NiSi (space group Pnma, orthorhombic), carbon interstitial migration | DFT (r2SCAN) (remark: not checked against measurements; one hop wasn't confirmed by a DFT saddle, so a barrier may be higher; reaching this path from the most stable site may cost more) | migration barrier for diffusion along [100] (without zero-point energy): 1.00 eV | migration barrier for diffusion along [100] (with zero-point energy): 0.97 eV